{"compound": "extra H atom at an interstitial site near the amorphous Al2O3/amorphous InGaZn4O7 interface", "system": "4.5 Å from interface 1 in a-Al2O3, bonded to 1 O for q = +1 and to 2 Al for q = -1", "method": "HSE06", "remark": "one site in one model; a metastable level; this method missed its lab check", "thermodynamic transition level ε(0/-1) relative to the valence band maximum of amorphous InGaZn4O7 [eV]": 1.84, "separation between the amorphous InGaZn4O7 conduction-band edge and the 0/-1 trap level, E_C − E_t [eV]": 0.63, "thermodynamic transition level ε(0/-1) relative to the valence band maximum of amorphous Al2O3 [eV]": 1.95, "separation between the amorphous Al2O3 conduction-band edge and the 0/-1 trap level, E_C − E_t [eV]": 3.49}
{"compound": "an O vacancy near the interface of amorphous HfO2 on amorphous InGaZn4O7", "system": "6.7 Å into the amorphous InGaZn4O7 from interface 1, at a site bonded to 2 Ga + 1 Zn", "method": "TASK", "remark": "one site in one model; the glass itself may hold the carrier; not converged with the cell's size; a lower structure may be missing; the same calculation in HSE06 missed its lab check", "thermodynamic transition level ε(+2/0) relative to the valence band maximum of amorphous InGaZn4O7 [eV]": 2.24}